Within r²SCAN on r²SCAN+rVV10 geometries, a vacuum-separated ZrO2 (010) slab containing 2 cation planes and constructed from the non-centrosymmetric orthorhombic structure (space group Pca2_1) (polar c axis, coverage of 2 H2O per 27 Å² on each face) (remark: the same calculation in r2SCAN+rVV10 missed its lab check; rough, as the bare film leaves this phase) is found to have an energy change from the bare film (per H2O taken up, negative if favorable) of -1.205 eV.

a vacuum-separated HfO2 (001) slab containing 4 cation planes and constructed from the non-centrosymmetric orthorhombic structure (space group Pca2_1) (polarization along c, 1 F⁻ adsorbed on the positive surface and 1 O replaced by F on the negative surface per 26 Å² cell) was studied in HSE06 on r²SCAN+rVV10 geometries (remark: not checked against measurements; rough, as the bare film leaves this phase), where its energy change from the bare film (per pair of charges put on the faces, taking up HF and giving off H2O, negative if favorable) equals -1.226 eV.

Within LDA on r²SCAN+rVV10 geometries, a vacuum-separated Hf0.5Zr0.5O2 (001) slab containing 6 cation planes and constructed from the non-centrosymmetric orthorhombic structure (space group Pca2_1) (polar axis c, Hf and Zr in alternate planes, with 1 × (O added as a peroxide) on each face per 26 Å² cell, faces named by its polarization as cut) (remark: not checked against measurements; the film left that phase as it relaxed, and what it became depends on the search; rough, as the bare film leaves this phase) is found to have an energy change from the bare film (per O added as a peroxide, taking up O2, negative if favorable) of -0.588 eV.

Within r²SCAN+rVV10, a wurtzite GaN (0001) slab model (space group P63mc, 2 cation layers, no substrate) (2×2 supercell, 3 OH⁻ adsorbed on the positive surface and as many H⁺ on the negative surface per 35 Å² cell) (remark: not checked against measurements; rough, as the bare film leaves this phase) is found to have an energy change from the bare film (per pair of charges put on the faces, taking up H2O, negative if favorable) of -1.877 eV.

a wurtzite AlN (0001) slab model (space group P63mc, 4 cation layers, no substrate) (2×2 supercell, 3 OH⁻ adsorbed on the positive surface and as many H⁺ on the negative surface per 33 Å² cell) was studied in one-shot HSE06 on r²SCAN+rVV10 orbitals and geometries (remark: not checked against measurements; rough, as the bare film leaves this phase), where its energy change from the bare film (per pair of charges put on the faces, taking up H2O, negative if favorable) equals -3.129 eV.